We ran TASK on r2SCAN geometries on lead-doped SnO2 (space group P42/mnm) with 4.17% of the tin substituted (1.1×10²¹ dopant atoms/cm³) (periodic neutral impurities, r2SCAN lattice of the undoped host, spin-orbit coupling neglected) (remark: not checked against measurements) and found that its number of free carriers per dopant atom in the host bands is 0.00. We ran TASK on r2SCAN geometries on InGaZnO4 (R3m) with Sc on 25% of the Ga sites (3.1×10²¹ cm⁻³) (crystal with Ga and Zn in separate layers, periodic array of neutral dopants, at the undoped r2SCAN lattice, no spin-orbit coupling) (remark: not checked against measurements) and found that its number of free carriers per dopant atom in the host bands is 0.00. When GaAs (F-43m) with B on 6.25% of the Ga sites (1.4×10²¹ cm⁻³) (periodic array of neutral dopants, at the undoped r2SCAN lattice, no spin-orbit coupling) is calculated with TASK on r2SCAN geometries (remark: not checked against measurements), the number of free carriers per dopant atom in the host bands is 0.00. We ran LAK on r2SCAN geometries on Ge-substituted GaN (P63mc, N-site dopant fraction 6.25%, dopant concentration 2.7×10²¹ cm⁻³) (periodic neutral impurities, r2SCAN lattice of the undoped host, spin-orbit coupling neglected) (remark: not checked against measurements; one dopant per cell can't show mixed charge states) and found that its number of free carriers per dopant atom in the host bands is 0.00. When Pb-doped SiGe (F-43m, 7.3×10²⁰ cm⁻³, 3.12% of Si sites substituted) (non-SOC calculation, ordered alloy host at its undoped r2SCAN lattice constants, periodic neutral impurity array) is calculated with DFT-r2SCAN (remark: not checked against measurements), the number of free carriers per dopant atom in the host bands is 0.00. When R3m-phase InGaZnO4 doped on the Zn site at Sn/(Sn + Zn) = 25 at.% (3.1×10²¹ Sn atoms/cm³) (Ga/Zn layer-ordered crystal, periodic neutral dopants, pristine r2SCAN cell, no SOC) is calculated with HSE06 on r2SCAN geometries (remark: not checked against measurements; one dopant per cell can't show mixed charge states), the number of free carriers per dopant atom in the host bands is 0.00. We ran HSE06 on r2SCAN geometries on sulfur-doped SnO2 (space group P42/mnm) with 2.08% of the oxygen substituted (1.1×10²¹ dopant atoms/cm³) (periodic array of neutral dopants, at the undoped r2SCAN lattice, site symmetry m, no spin-orbit coupling) (remark: not checked against measurements; another form is close in energy, and other methods may prefer it) and found that its number of free carriers per dopant atom in the host bands is 0.00. We ran HSE06 on r2SCAN geometries on 3C-SiC (space group F-43m) doped with 3.0×10²¹ cm⁻³ Al occupying 6.25% of the C sites (periodic neutral impurities, r2SCAN lattice of the undoped host, spin-orbit coupling neglected) (remark: not checked against measurements; one dopant per cell can't show mixed charge states) and found that its number of free carriers per dopant atom in the host bands is 0.00. When 3C-SiC (space group F-43m) doped with 1.8×10²¹ cm⁻³ Ga occupying 3.7% of the C sites (periodic neutral impurities, r2SCAN lattice of the undoped host, spin-orbit coupling neglected) is calculated with HSE06 on r2SCAN geometries (remark: not checked against measurements; one dopant per cell can't show mixed charge states), the number of free carriers per dopant atom in the host bands is 0.00. We ran DFT-r2SCAN on R3m-phase InGaZnO4 doped on the Ga site at Al/(Al + Ga) = 25 at.% (3.1×10²¹ Al atoms/cm³) (Ga/Zn layer-ordered crystal, periodic neutral dopants, pristine r2SCAN cell, no SOC) (remark: not checked against measurements) and found that its number of free carriers per dopant atom in the host bands is 0.00. When crystalline silicon (Fd-3m) with 7.7×10²⁰ cm⁻³ of carbon impurities occupying 1.56% of the lattice sites (periodic neutral impurities, r2SCAN lattice of the undoped host, spin-orbit coupling neglected) is calculated with HSE06 on r2SCAN geometries (remark: not checked against measurements), the number of free carriers per dopant atom in the host bands is 0.00, the calculated undoped host band gap is 1.142 eV and the calculated energy gap between the highest occupied and lowest unoccupied bands of the doped cell on the k-point mesh is 1.140 eV. When 4H-SiC (P63mc) with Al on 2.78% of the C sites (1.3×10²¹ cm⁻³) (periodic array of neutral dopants, site beside 4 Si (quasi-cubic), at the undoped r2SCAN lattice, site symmetry 3m, no spin-orbit coupling) is calculated with DFT-r2SCAN (remark: not checked against measurements; another form is close in energy, and other methods may prefer it; one dopant per cell can't show mixed charge states), the number of free carriers per dopant atom in the host bands is 0.00. When 3C-SiC (F-43m) with Al on 0.926% of the C sites (4.5×10²⁰ cm⁻³) (periodic array of neutral dopants, at the undoped r2SCAN lattice, no spin-orbit coupling) is calculated with DFT-r2SCAN (remark: not checked against measurements; one dopant per cell can't show mixed charge states), the number of free carriers per dopant atom in the host bands is 0.00. When Ge (Fd-3m) with Si on 3.12% of the Ge sites (1.4×10²¹ cm⁻³) (periodic array of neutral dopants, at the undoped r2SCAN lattice, no spin-orbit coupling, conduction band edge taken at L) is calculated with DFT-r2SCAN (remark: not checked against measurements), the number of free carriers per dopant atom in the host bands is 0.00. When C-doped SiGe (F-43m, 7.3×10²⁰ cm⁻³, 3.12% of Ge sites substituted) (non-SOC calculation, ordered alloy host at its undoped r2SCAN lattice constants, periodic neutral impurity array) is calculated with TASK on r2SCAN geometries (remark: not checked against measurements), the number of free carriers per dopant atom in the host bands is 0.00. We ran DFT-r2SCAN on nitrogen-doped 3C-SiC (F-43m) with [N_Si] = 4.5×10²⁰ cm⁻³ (0.926% of that sublattice) (without spin-orbit coupling, r2SCAN cell size and shape kept as before doping, periodically spaced neutral dopants, local point group 3m) (remark: not checked against measurements; one dopant per cell can't show mixed charge states) and found that its number of free carriers per dopant atom in the host bands is 0.00. We ran LAK on r2SCAN geometries on Sn-doped SiGe (F-43m, 7.3×10²⁰ cm⁻³, 3.12% of Ge sites substituted) (non-SOC calculation, ordered alloy host at its undoped r2SCAN lattice constants, periodic neutral impurity array) (remark: not checked against measurements) and found that its number of free carriers per dopant atom in the host bands is 0.00. We ran LAK on r2SCAN geometries on crystalline germanium (Fd-3m) with 2.0×10²⁰ cm⁻³ of nitrogen impurities occupying 0.463% of the lattice sites (periodic arrangement of neutral dopant atoms, undoped bulk r2SCAN cell dimensions, without spin-orbit coupling, E_CBM evaluated at L) (remark: not checked against measurements; one dopant per cell can't show mixed charge states) and found that its number of free carriers per dopant atom in the host bands is 0.00. When Fd-3m Si with [Ge_Si] = 1.5×10²¹ cm⁻³ (3.12% of lattice sites) (periodic neutral impurities, r2SCAN lattice of the undoped host, spin-orbit coupling neglected) is calculated with TASK on r2SCAN geometries (remark: not checked against measurements), the number of free carriers per dopant atom in the host bands is 0.00. When titanium-doped SnO2 (space group P42/mnm) with 6.25% of the tin substituted (1.7×10²¹ dopant atoms/cm³) (periodic neutral impurities, r2SCAN lattice of the undoped host, spin-orbit coupling neglected) is calculated with HSE06 on r2SCAN geometries (remark: not checked against measurements), the number of free carriers per dopant atom in the host bands is 0.00, the calculated undoped host band gap is 2.827 eV and the calculated energy gap between the highest occupied and lowest unoccupied bands of the doped cell on the k-point mesh is 2.985 eV. We ran HSE06 on r2SCAN geometries on monoclinic β-Ga2O3 (C2/m) with 8.33% of the Ga atoms replaced by Sc (3.2×10²¹ cm⁻³) (periodically repeated neutral dopants, site with 6 O neighbors, r2SCAN lattice constants of the pristine host, no SOC) (remark: not checked against measurements) and found that its number of free carriers per dopant atom in the host bands is 0.00, its calculated undoped host band gap is 4.151 eV and its calculated energy gap between the highest occupied and lowest unoccupied bands of the doped cell on the k-point mesh is 4.457 eV. When monoclinic β-Ga2O3 (C2/m) with 2.78% of the O atoms replaced by S (1.6×10²¹ cm⁻³) (periodic array of neutral dopants, site beside 3 Ga (1 of them tetrahedral), at the undoped r2SCAN lattice, no spin-orbit coupling) is calculated with LAK on r2SCAN geometries (remark: not checked against measurements), the number of free carriers per dopant atom in the host bands is 0.00. We ran TASK on r2SCAN geometries on Cd-substituted ZnO (P63mc, Zn-site dopant fraction 6.25%, dopant concentration 2.6×10²¹ cm⁻³) (periodic neutral impurities, r2SCAN lattice of the undoped host, spin-orbit coupling neglected) (remark: not checked against measurements) and found that its number of free carriers per dopant atom in the host bands is 0.00. When Si3Ge (P-4m2) with Sn on 6.25% of the Ge sites (7.5×10²⁰ cm⁻³) (ordered alloy, periodic array of neutral dopants, at the undoped r2SCAN lattice, no spin-orbit coupling) is calculated with HSE06 on r2SCAN geometries (remark: not checked against measurements), the number of free carriers per dopant atom in the host bands is 0.00, the calculated undoped host band gap is 0.908 eV and the calculated energy gap between the highest occupied and lowest unoccupied bands of the doped cell on the k-point mesh is 0.876 eV.